compound & system & theory & remark & isotropic hyperfine constant a$_{iso}$ of ¹³⁹La [MHz] & b(¹³⁹La) (A∥ = a$_{iso}$ + 2b) [MHz] \\
\hline
A-lanthana & vacant O site next to a Hf atom occupying a La lattice site, charge 0, spin 1/2, on the O site with 4 La at a mean 2.39 Å, about Cs symmetry, nucleus: La with 7 O at 2.37 to 2.88 Å, 3.75 Å from the atom with the most spin, mean of 2 alike & PBEsol on HSE06 geometries & hardly checked against measurements for such a metal; this charge is never the stable one; the orbital term is left out, and may be large; the isotropic part lacks core polarization & -8.05 & 2.50 \\